## C<sub>4</sub>H<sub>8</sub>Br<sub>2</sub>CdO<sub>4</sub>Pb<sub>2</sub> [P-1, No. 2]
r2SCAN+rVV10 results
heat of formation: -0.64 eV per atom

## Tl<sub>3</sub>Pu<sub>3</sub>TiS<sub>8</sub> [R-3m, No. 166]
r2SCAN+rVV10 results
heat of formation: -1.49 eV per atom

## La<sub>2</sub>Ni<sub>2</sub>Zn [P4/mbm, No. 127]
r²SCAN results
heat of formation: -0.30 eV per atom

## ScHS [P-6m2]
r²SCAN results
heat of formation: -1.57 eV per atom

## K<sub>2</sub>MnCrCl<sub>6</sub> [I4/m, No. 87]
r2SCAN+U+rVV10 results
heat of formation: -1.81 eV per atom

## CaFeO2I [C2/m]
r2SCAN+U results
heat of formation: -2.07 eV per atom

## Ni<sub>8</sub>In [I4/mmm, No. 139]
r²SCAN results
heat of formation: 0.02 eV per atom

## Mg<sub>2</sub>IrGe<sub>2</sub> [C2/m, No. 12]
r²SCAN results
heat of formation: -0.40 eV per atom

## C<sub>14</sub>H<sub>32</sub>B<sub>2</sub>CoO<sub>18</sub> [P-1, No. 2]
r2SCAN+rVV10 results
heat of formation: -0.82 eV per atom

## PtSn<sub>6</sub>Sb [C2/m, No. 12]
r²SCAN results
heat of formation: -0.07 eV per atom

## Rb2ZnBr4 [Pnma]
r2SCAN+rVV10 results
heat of formation: -1.62 eV per atom

## NiIrZn [I4mm, No. 107]
r²SCAN results
heat of formation: -0.09 eV per atom

## TiNiPtAl [F-43m, No. 216]
r²SCAN results
heat of formation: -0.84 eV per atom

## FePt<sub>5</sub> [P4/mmm, No. 123]
r²SCAN results
heat of formation: -0.15 eV per atom

## DyNiZn [P-62m, No. 189]
r²SCAN results
heat of formation: -0.46 eV per atom

## C<sub>20</sub>H<sub>26</sub>N<sub>10</sub>O<sub>14</sub> [P-1, No. 2]
r2SCAN+rVV10 results
heat of formation: -0.20 eV per atom

## C<sub>9</sub>H<sub>12</sub>ClN<sub>3</sub>O<sub>3</sub>Zn [P-1, No. 2]
r2SCAN+rVV10 results
heat of formation: -0.37 eV per atom

## Sc<sub>2</sub>AsSe [P4/mmm, No. 123]
r²SCAN results
heat of formation: -1.75 eV per atom

## Sc<sub>11</sub>Ag<sub>4</sub>In<sub>9</sub> [Cmmm, No. 65]
r²SCAN results
heat of formation: -0.47 eV per atom

## Ti<sub>8</sub>C<sub>3</sub>N<sub>2</sub> [C2/m, No. 12]
r²SCAN results
heat of formation: -1.18 eV per atom

## Mg8RuZn2 [C2/m]
r²SCAN results
heat of formation: -0.02 eV per atom

## Nb<sub>2</sub>CoB<sub>2</sub> [Cmmm, No. 65]
r²SCAN results
heat of formation: -0.66 eV per atom

## Rb2GdDyO4 [P-3m1]
r²SCAN results
heat of formation: -2.92 eV per atom

## LaYAgAl [F-43m, No. 216]
r²SCAN results
heat of formation: -0.33 eV per atom